Crystal & Symmetry & Method & Auxiliary-field quantum Monte Carlo correction to the cohesive energy [eV per atom] \\
\hline
ZnAl2O4 spinel & Fd-3m & AFQMC on cohesion (against r2SCAN) & 0.01 \\
ZnBeO2 & I-42d & AFQMC on cohesion (against r2SCAN) & -0.08 \\